Within ωB97M-V//ωB97X-D3(BJ), gaseous RhCp(thf) (name: (cyclopentadienyl)(tetrahydrofuran)rhodium) (remark: not checked against measurements) is found to have an IE_v of 5.96 eV and an adiabatic ionisation energy of 5.56 eV. The reaction O-H* + Ru(EtCp)2 → O-Ru(EtCp)* + EtCpH (Ru(EtCp)2 = bis(ethylcyclopentadienyl)ruthenium) at a full inhibitor layer of butylphosphonic acid (bound by BuPO3H2 + OH* → PC4H10O3* + H2O; 1.4 per nm²) on native oxide of tungsten, modeled as amorphous WO$_3$ with 4.1 OH per nm² (1.46 nm² supercell) was studied in optB88-vdW//r2SCAN+rVV10 (remark: not checked against measurements; from a constrained structure, not a true saddle; one patch of a glass that a learned potential made), where its apparent barrier (transition state vs. separated reactants) equals -0.15 eV and its ΔE$_{TS}$, inhibited minus uninhibited surface, each at its best site equals 0.23 eV. gaseous PbI3 (name: lead triiodide) was studied in ωB97M-V without VV10//ωB97X-D3(BJ) (remark: not checked against measurements), where its mean static electronic polarizability volume α′ equals 26.0 Å3. acid attack by aqueous H3O⁺ on the silicon nitride model cluster Si(NH2)3-NHSi(OH)3 with hydrolysis of its Si–N bond (1 M etchant, 3 more waters treated explicitly, associative channel) was studied in PBE0-D3(BJ)/SMD//B3LYP-D4 (remark: this method missed its lab check; the change with temperature is unreliable; probably overstates the barrier, as another protonated group would leave first; ωB97M-V's Si-N barriers are far below those from measured etch rates), where its per-bond log10 TST rate (rate in s⁻¹) for 1 M etchant at T = 80 °C equals 3.5 and its per-bond log10 TST rate (rate in s⁻¹) for 1 M etchant at T = 160 °C equals 5.1. Within HSE06-D3//r2SCAN+rVV10, benzotriazole adsorbed on dried amorphous SiO2, with strained, exposed Si and 1.4 free OH per nm² (coverage 0.69 per nm², intact) (remark: the same calculation in r2SCAN+rVV10 missed its lab check; one small patch, and a learned potential made the glass; the surface is metastable, as it has a lower form) is found to have an E$_{slab}$+ads − E$_{slab}$ − E$_{ads}$,free of -1.75 eV. InGaZnO$_4$ (R3m) doped with calcium to 7.7×10²⁰ atoms/cm³ (6.25% of the zinc sites) (Ga and Zn ordered into separate layers, periodic impurities in the neutral charge state, lattice vectors from r2SCAN before doping, SOC off) was studied in r²SCAN (remark: not checked against measurements), where its ratio of doped to pristine conduction band velocity where E$_F$ would lie with one electron per dopant, corrected for the array's zone folding equals 0.99, its spectral weight retained by the unfolded CB at the energy that one electron per dopant would fill it to equals 98 %, its fraction of conduction-band weight on calcium at the level one electron per dopant would fill to equals 0.2 % and its fraction of the conduction band on the replaced host atom prior to doping, at the filling level for one electron per dopant equals 0.5 %. Within transition-state theory on optB88-vdW//r2SCAN+rVV10 (no better than guessing on published processes), the initial uptake of tricarbonyl(cycloheptatriene)molybdenum after the inhibitor acetic acid (100 Pa; a full layer wherever it stays) on bare TiN(100) versus amorphous Al2O3 with 7.2 OH per nm² (precursor at 10 Pa) (remark: r2SCAN+rVV10 missed its lab check on sticking probabilities; first steps on ideal surfaces, not a film's selectivity; one patch of a glass that a learned potential made; the slab has a lower form; this approach missed its lab check on selectivity; uptake on Al2O3 is rough; uptake on TiN(100) may be too low) is found to have a log10(rate on TiN(100) / rate on Al$_2$O$_3$) at 150 °C of -30.9, a log10(rate on TiN(100) / rate on Al$_2$O$_3$) at 250 °C of -25.5 and a log10(rate on TiN(100) / rate on Al$_2$O$_3$) at 350 °C of -21.8. the Li + S system (two neutral atoms in free space) (in the lowest electronic state located) was studied in scalar-relativistic r2SCAN, where its E(HOMO) at a distance of 1.2 Å equals -5.63 eV, its E(HOMO) at a distance of 1.3 Å equals -6.35 eV, its E(HOMO) at a distance of 1.4 Å equals -6.09 eV, its E(HOMO) at a distance of 1.5 Å equals -5.86 eV and its E(HOMO) at a distance of 1.6 Å equals -5.66 eV. Within HSE, the $\mathrm{Va_{N}}$-$\mathrm{Va_{B}}$ associate in BN in F$\bar{4}$3m, no. 216 (charge +1, spin 1/2, about Cs symmetry, nucleus: N with 3 B at 1.52 Å, with the most spin) is found to have a l = 1 component of the spin population in the atom's PAW sphere of 0.453 electrons. Mg and Sn co-doped wurtzite AlN (4.17% and 4.17% of cation sites, respectively) (zero external stress, random alloy modelled by one Al$_{44}$Mg$_2$Sn$_2$N$_{48}$ SQS) was studied in r2SCAN+rVV10, where its theoretical density equals 3.494 g/cm^3, its ω$_{eff}$,⊥ of the polar phonons (⊥ c) equals 661 cm⁻¹ and its effective polar phonon frequency (∥ c) equals 604 cm⁻¹. Within r2SCAN+rVV10, the etch step (*N)2(*NH)SiBr + HF(g) + H2O(g) → (*N)2(*NH)SiF + HBr(g) + H2O(g) (HF replacing Br, with H2O as the proton's relay) on β-phase Si$_3$N$_4$ (0001) surface functionalized with NH$_2$ at 6.0 groups/nm² and NH at 6.0 groups/nm² (1.50 nm² surface cell) (remark: the saddle covers only part of the step) is found to have a change Δp in the outward component of the cell's electric dipole moment from the starting surface to the activated complex of -0.47 e Å. Within HSE, the $\mathrm{Ti_{i}}$ defect in rutile SnO$_2$ in P4$_2$/mnm, no. 136 (remark: a lower state may be missing; this method missed its lab check on levels) is found to have a PL FWHM (300 K, hole capture, initial charge +3) of 0.70 eV. A Zn atom (bonded to 4 O at 1.89 to 2.05 Å) in InGaZnO$_4$ with an amorphous structure (pristine structure from quench run 3) was studied in r²SCAN (remark: such values missed their lab check; a learned potential made the glass), where its ⁶⁷Zn quadrupolar coupling constant C_Q equals 17.8 MHz and its asymmetry parameter of the nuclear quadrupole interaction equals 0.56. polar o-Hf$_{0.25}$Zr$_{0.75}$O$_2$ with 12.5% of the cations replaced by Y and 3.12% of the O sites left vacant as compensation (unstressed, one Zr$_{21}$Hf$_7$Y$_4$O$_{62}$ special quasi-random structure, single-domain, long axis labelled 1, positive 3 along the polarization relative to the fluorite parent phase) was studied in DFT-LDA (remark: not checked against measurements; a more distorted form of the stress-free polar phase is lower), where its elastic stiffness constant C$_{44}$ equals 57 GPa, its elastic stiffness constant C$_{55}$ equals 63 GPa and its elastic stiffness constant C$_{66}$ equals 99 GPa. Within r2SCAN+rVV10//rev-vdW-DF2, CH$_3$CH$_2$CH$_3$(ads) on NiSi(111) with Ni/Si termination (remark: the same calculation in rev-vdW-DF2 missed its lab check) is found to have a chemisorption or physisorption energy (negative if bound) of -0.36 eV and a ΔE$_{form}$ (ref. CH$_4$(g) and H$_2$(g)) of 1.15 eV. Within r2SCAN+rVV10, BCl$_3$/α-Al$_2$O$_3$(0001) (clean surface) (intact molecule, surface coverage 0.73 nm^-2) (remark: at best metastable, as a reacted form is lower in r2SCAN+rVV10; a bond of the surface opens) is found to have a shortest adsorbate–surface Cl–Al distance of 2.32 Å, a shortest adsorbate–surface B–O distance of 1.39 Å and a largest B-Cl bond length change, adsorbed minus free molecule of 0.261 Å.